G0W0@ωB97X-D3(BJ)//ωB97X-D3(BJ) gives gaseous BCl2(NiPr2) (name: dichloro(diisopropylamino)borane) (remark: not checked against measurements) a binding energy of the occupied level numbered 24 from the HOMO, degenerate sets counted once of 28.6 eV.
DD-PBE0 on HSE06 geometries gives a substitutional Cr impurity at the Ga site (Cr_Ga) in α-gallium mononitride (charge -1, spin 2, about C3v symmetry, nucleus: Ga with 4 N at 1.91 to 1.96 Å, 3.19 Å from the atom with the most spin, mean of 3 alike) a CQ(⁶⁹Ga) of -8.93 MHz and an integrated spin magnetization in the atom's Voronoi volume of 0.004 electrons.
r²SCAN+rVV10 predicts that a Zr atom (in a molecule with no bond to the surface; bonded to 4 N) of intact adsorbed Zr(NMe2)4 on β-Si3N4(0001) slab terminated by 6.0 NH2 and 6.0 NH per square nanometer of surface (areal coverage of 0.67 per square nanometer) has a length of the shortest zirconium–nitrogen bond of 2.05 Å, a distance from Zr to its farthest bonded N neighbor of 2.07 Å and a vertical offset Δz from the highest non-H atom of the pre-adsorption surface of 3.6 Å.
rev-vdW-DF2 gives the elementary step H2O* + F* ⟶ HF* + OH* on F-precovered Rh(111) at 11.9 F per nm² (cell cross-section 1.01 nm^2) (remark: the barrier may be too low, as DFT didn't follow the whole path) a stretched O-H bond length in the TS geometry (bond breaking) of 1.21 Å, a TS H···F distance (bond formation) of 1.14 Å, a ν_imag of the transition state (magnitude, slab frozen) of 343 cm^-1, a q_Bader(ads) at the TS of -0.35 e and a ZPE correction to the forward barrier of -0.12 eV.
r²SCAN ΔSCF gives the metal atom (of those within 4 Å) whose 1s level changes most at interstitial H (charge +1) in amorphous Ga-Zn oxide (Ga:Zn = 1:2) (remark: not checked against measurements; a learned potential made the glass; some sites include a lasting rearrangement of the glass) a dispersion (1 s.d.) of zinc 2p core-level shifts among the 17 such sites occupied by zinc of 0.39 eV.
r²SCAN with semicore states predicts that the 96 O atoms in amorphous oxide of Ga and Zn in the atomic ratio 2:1 (pristine structure from quench run 7) (remark: such values missed their lab check; a learned potential made the glass) has a ¹⁷O C_Q magnitude averaged over all sites of 4.90 MHz, a ¹⁷O QCC C_Q (mean magnitude over the 3 oxygen atoms coordinated to 2 metal centers) of 5.28 MHz, a ¹⁷O QCC C_Q (mean magnitude over the 81 oxygen atoms coordinated to 3 metal centers) of 5.13 MHz and a ¹⁷O QCC C_Q (mean magnitude over the 12 oxygen atoms coordinated to 4 metal centers) of 3.21 MHz.
DFT (PBEsol) gives wurtzite AlN with Mg on 8.33% of the cation sites and Zr on 8.33% of the cation sites ((0001) film at -1% biaxial strain, one quasi-random Al40Mg4Zr4N48 cell, lowest unconstrained path found for polarization reversal in 48 formula units) (remark: not checked against measurements) a polarisation switching barrier of 81.6 meV per formula unit.
r²SCAN+rVV10 predicts that an MFM capacitor at V = 0 (film: Pca21 Hf0.5Zr0.5O2 (001), both electrodes: Mo (110)) (8 cation layers thick, ordered cation sublattice, bcc Mo matched to the film's in-plane cell, single-domain model with abrupt interfaces, polarization taken relative to cubic fluorite, polarization pointing upward, one added O between cation layers 5 and 6 from the bottom, 1 O per 79 Å², neutral supercell, layer indices from the interface at the tail of P) (remark: not checked against measurements; the added atom left the layer that it was put in; the defect may be spread over several sites) has a defect-induced band shift in cation layer 1 with respect to the Fermi level of 0.15 eV, a defect-induced band shift in cation layer 2 with respect to the Fermi level of 0.35 eV, a defect-induced band shift in cation layer 3 with respect to the Fermi level of 0.51 eV, a defect-induced band shift in cation layer 4 with respect to the Fermi level of 0.64 eV, a defect-induced band shift in cation layer 5 with respect to the Fermi level of 0.71 eV and a defect-induced band shift in cation layer 6 with respect to the Fermi level of 0.67 eV.
DFT (r2SCAN) predicts that the 13 O atoms (those within 4 Å of the defect) at interstitial H (charge -1; as H on metal; nearest metals Ga at 1.7 Å, Ga at 1.9 Å, Ga at 2.8 Å, Ga at 3.2 Å and Ga at 3.3 Å) in Ga2O3 in the amorphous state (remark: not checked against measurements; a learned potential made the glass; usually not the lowest form at this charge; without the cell's charged background, about 0.2 eV higher per unit of positive charge) has a mean initial-state ΔEB(O 1s) relative to the same atoms with no defect of -0.33 eV.
PBEsol on HSE06 geometries gives the Te–Si complex (Te_P–Si_Ga) in zinc-blende gallium monophosphide (F-43m, no. 216) (charge +1, spin 1/2, about C3v symmetry, nucleus: Ga with 4 P at 2.35 to 2.37 Å, 3.35 Å from the atom with the most spin, mean of 3 alike) (remark: this charge is never the stable one; the isotropic part lacks core polarization) a Fermi contact term for ⁶⁹Ga of 72.6 MHz and an axial hyperfine coupling constant b of ⁶⁹Ga (with A∥ = a + 2b) of 0.97 MHz.
DFT (r2SCAN) predicts that sp²-bonded a-BN with one extra Sb atom (0 charge state, average over supercells) (remark: the glass is a bond-switching model) has a Bader charge of antimony (Sb) at the saddle point of the diffusion hop of 0.48 e, a M_tot at the migration TS of 1 μB, a first-neighbor distance of Sb at the saddle point for migration of 2.24 Å and a distortion energy of the amorphous matrix at the saddle point for migration of 0.15 eV.
transition-state theory with Eckart tunneling on PBE0-D3(BJ)//ωB97X-D3(BJ) predicts that the gas-phase ligand exchange CrO2Cl2 + SiH2I2 → CrO2ClI + SiH2ClI (remark: not checked against measurements) has a decadic logarithm of the reaction rate constant in cm³ per molecule per second at 100 °C in the high-pressure limit of -28.5, a decadic logarithm of the reaction rate constant in cm³ per molecule per second at 200 °C in the high-pressure limit of -25.7, a decadic logarithm of the reaction rate constant in cm³ per molecule per second at 300 °C in the high-pressure limit of -23.8 and a decadic logarithm of the reaction rate constant in cm³ per molecule per second at 400 °C in the high-pressure limit of -22.5.
hybrid DFT (HSE06) gives Hf on Si's site near the interface of orthorhombic Hf0.5Zr0.5O2(100) on amorphous SiO2 (1.0 Å into the amorphous SiO2 from interface 2, at a site bonded to 5 O) (remark: one site in one model; involves a charge at which the stack's own anions bond to each other; this method missed its lab check) a position of the +2/0 level above the valence-band top of orthorhombic Hf0.5Zr0.5O2 of 1.70 eV, an E_CBM(orthorhombic Hf0.5Zr0.5O2) − ε(+2/0) of 3.86 eV, a thermodynamic transition level ε(+2/0) relative to the valence band maximum of amorphous SiO2 of 2.18 eV and an EC − Et (+2/0, a-SiO2) of 5.29 eV.
DFT (r2SCAN) gives Li/Ta co-doped rocksalt GaN with 12.5% Li and 12.5% Ta on the cation sites (zero stress, one Ga36Li6Ta6N48 special quasirandom structure (SQS)) (remark: the same calculation in r2SCAN+rVV10 missed its lab check) a ΔE relative to wurtzite of 424.1 meV per formula unit.
r²SCAN on PBEsol geometries gives amorphous-phase Ru30Si45O25 (quenched from the melt) (remark: its elements have begun to separate, so it may depend on the cell's size; a learned potential made the glass) an estimated proportion of the projected density of states (PDOS) at EF due to Ru of 90 %, an estimated proportion of the projected density of states (PDOS) at EF due to Si of 8 % and an estimated proportion of the projected density of states (PDOS) at EF due to O of 2 %.
RPBE//r²SCAN+rVV10 gives the reaction Sn(NH2)2* + F* + NH3(g) → Sn(NH2)3* + HF(g) at a top Sn atom (originally bonded to 6 F) on SnF4(001) (1.65 nm² cell) (remark: not checked against measurements) an energy change on ligand uptake of 0.13 eV.
DD-PBE0 on r²SCAN geometries predicts that Cr_i in a-SiCN:H ([H] = 39 at.%) (charge q = +2, EF − E_VBM = Eg/2, mean of the per-cell minimum-energy sites) (remark: not checked against measurements; the glass is a bond-switching model; the glass settled further in some cells) has a dissolution energy with respect to a free Cr atom of -0.36 eV.
hybrid DFT (HSE06) gives a substitutional Sb impurity at the N site (Sb_N) in wurtzite aluminium nitride (P63mc, no. 186) (charge -1, spin 1/2, about Cs symmetry, nucleus: Sb with 4 Al at 2.36 to 2.41 Å, part of the defect, 2.41 Å from the atom with the most spin) an integrated spin magnetization in the atom's Voronoi volume of 0.000 electrons.
HSE06 on r²SCAN+rVV10 geometries gives beryllium-doped HfO2 in the polar Pca2_1 phase, Be on 3.12% of cation sites with compensating V_O on 1.56% of O sites ((111) film, equibiaxial strain -2%, one SQS realization (Hf31BeO63), lowest unconstrained path found for polarization switching in 32 f.u.) a computed Eg (at the transition state) of 5.22 eV.
DFT (r2SCAN) gives an O atom (bonded to 3 In; 3.85 Å from the defect) at interstitial H (charge +1; as a hydroxyl; nearest metals Zn at 2.4 Å, Zn at 2.5 Å, In at 2.6 Å, Ga at 2.6 Å and Ga at 2.8 Å) in amorphous In-Ga-Zn oxide (In:Ga:Zn = 4:1:1) (remark: not checked against measurements; a learned potential made the glass; without the cell's charged background, about 0.2 eV higher per unit of positive charge; with the core hole its sign may differ) an initial-state oxygen 1s core-electron binding energy minus its mean value in the film without defects of -0.11 eV and an O 1s binding energy shift without final-state effects, relative to the same atom in the absence of the defect of 0.03 eV.
r²SCAN+rVV10 predicts that an unsupported (-101) nanosheet comprising 8 cationic layers of m-HfO2 (P21/c) (4 H2O adsorbed on each surface per 35 Å² cell) (remark: not checked against measurements; some molecules are loosely bound and turn easily; sensitive to the arrangement of H; the k-mesh can miss a band edge) has an ionisation energy I (mean of top and bottom faces) of 6.96 eV and a depth of the conduction band minimum below the vacuum level, averaged over both faces of 2.31 eV.
optB88-vdW//rev-vdW-DF2 gives CH2CCCCH(ads) → CH2CCC(ads) + CH(ads) on mixed-terminated (Co/Si) CoSi2(110) (remark: not checked against measurements) a ΔE_rxn (species adsorbed separately) of 0.20 eV.
rev-vdW-DF2 gives H2O adsorbed on Ir(111) precovered with 7.8 CO per nm² (1.03 nm² cell) an O–H bond distance in the adsorbate of 0.98 Å.
DFT (r2SCAN) gives La diffusing by the vacancy mechanism in cubic ZrN (zirconium(III) nitride) (Fm-3m, no. 225) (occupying the Zr lattice site, associated with a missing Zr atom) a QTAIM (Bader) net atomic charge of La at the saddle point of 1.51 e, a μ(La) at the transition state of 0 μB, a relaxation volume at the saddle point of 15.2 Å^3 and a shortest La–N separation in the transition-state geometry of 2.40 Å.